First-principles data

AgInS2 (Pna21), (110) surface by r²SCAN (remark: may be polar) → γ_surf 0.46 J/m^2
rhombohedral LaMoN3 (No. 148) by r²SCAN → G-modulus 51 GPa, Young's modulus of elasticity 136 GPa
monoclinic ZnScInSe4 (No. 15) by r2SCAN+rVV10 → theoretical bandgap energy 1.01 eV
Cu2TiO4 (Imma) by r2SCAN+U → ΔEf -1.78 eV/atom
orthorhombic Cu2OF2 (No. 70) by r2SCAN+rVV10 → bulk modulus B0 43 GPa
triclinic CaMgFeTe3 (No. 1) by r²SCAN → largest atom-resolved magnetic moment 3.07 μ_B, saturation magnetisation μ_0M_s 0.00 T, min(E_non-FM) − EFM -162 meV per magnetic atom
monoclinic MgInZrN3 (No. 11) by r²SCAN → mean atomic volume 11.9 Å³ per atom
tetragonal Mn4Fe5 (No. 129) by r²SCAN → ρ_calc 7.07 g/cc, energy above the convex hull of competing phases 16 meV/atom, crystal binding energy relative to isolated atoms 4.01 eV/atom, DOS at the Fermi level 0.79 per eV per atom
orthorhombic Sr2IrO5 (No. 62) by r²SCAN → mean atomic volume 13.5 Å³ per atom
Sr3LaScN4 (Cm) by r²SCAN → ρ_calc 4.77 g/cc, energy above the convex hull of competing phases 170 meV/atom, crystal binding energy relative to isolated atoms 4.64 eV/atom
PtHfTeSe6 (P3m1) by r2SCAN+rVV10 → ρ_calc 7.28 g/cc, energy above the convex hull of competing phases 26 meV/atom, crystal binding energy relative to isolated atoms 4.15 eV/atom
tetragonal ordered LiMg0.5Zn0.5P (No. 115) by LAK → ρ_calc 2.71 g/cc, energy above the convex hull of competing phases 13 meV/atom
monoclinic Au2IrWSe6 (No. 11) by r2SCAN+rVV10 → ΔEf -0.24 eV/atom
hexagonal CuSnP (No. 186) by r2SCAN+rVV10 → ρ_calc 5.93 g/cc, energy above the convex hull of competing phases 192 meV/atom, crystal binding energy relative to isolated atoms 3.62 eV/atom, DOS at the Fermi level 0.23 per eV per atom
trigonal NaCrTe2(01-13) surface (No. 164) by r²SCAN → γ_surf 0.43 J/m^2
orthorhombic SnNb2O5 (No. 47) by r2SCAN+rVV10 → mean atomic volume 11.6 Å³ per atom
rhombohedral Be3Al2C3 (No. 160) by diffusion Monte Carlo on cohesion (with LDA's fixed nodes) → atomisation energy per atom calculated with diffusion QMC 5.16 eV/atom
Ni2ZrCN4 (Pm) by the learned potential PET-OMATPES, at its own relaxed structure and not DFT's → volume after relaxation with a machine learning potential 13.92 Å³ per atom, MLFF-predicted E_form after MLFF relaxation -0.411 eV/atom, ML-potential decomposition energy (negative if stable, all structures relaxed with the same potential) 151 meV/atom
monoclinic Ni2IrO5 (No. 12) by r2SCAN+U → largest atom-resolved magnetic moment 1.70 μ_B, saturation magnetisation μ_0M_s 0.00 T, magnitude of the spin polarization at the Fermi level 0.00 %, min(E_non-FM) − EFM -27 meV per magnetic atom
NiIn3O6 (P-3) by r2SCAN+U → ρ_calc 6.95 g/cc, energy above the convex hull of competing phases 79 meV/atom, DOS at the Fermi level 0.10 per eV per atom
SrSnSe2 (P4/mmm), (001) surface by r2SCAN+rVV10 (remark: may be polar) → γ_surf 0.46 J/m^2
orthorhombic Mg3MoN4 (No. 31) by DD-RSH-CAM with spin-orbit coupling → theoretical excess of the smallest direct bandgap over the fundamental bandgap at the DD-RSH-CAM level 0.06 eV
monoclinic Zr2Te5 (No. 12) by r2SCAN+rVV10 → ΔEf -0.91 eV/atom
tetragonal Rb2SrTc2O5F2 (No. 139) by r²SCAN → net spin moment 0.00 μB per atom